First-principles data

crystal  space group  theory  remark  result
Ga2AlAsSe3  Cm  r2SCAN+rVV10 and r2SCAN  signs depend on the cell's orientation  piezoelectric charge coefficient d31 0.6 pC/N; piezoelectric charge coefficient d32 1.0 pC/N; piezoelectric charge coefficient d33 -0.5 pC/N; piezoelectric charge coefficient d35 -0.8 pC/N
Gd3NbO7  C2221  PBEsol  signs depend on the cell's orientation  piezoelectric charge coefficient d14 -1.5 pC/N; piezoelectric charge coefficient d25 0.9 pC/N; piezoelectric charge coefficient d36 -8.6 pC/N
rhombohedral SrMg3(CO3)4  R32  r2SCAN  signs depend on the cell's orientation  piezoelectric charge coefficient d11 6.8 pC/N; piezoelectric charge coefficient d14 -12.9 pC/N
triclinic MgGa2Te2Se2  P1  r2SCAN+rVV10 and r2SCAN  signs depend on the cell's orientation  piezoelectric charge coefficient d11 1.6 pC/N; piezoelectric charge coefficient d12 -1.1 pC/N; piezoelectric charge coefficient d13 0.0 pC/N; piezoelectric charge coefficient d14 -3.0 pC/N; piezoelectric charge coefficient d15 0.3 pC/N; piezoelectric charge coefficient d16 0.7 pC/N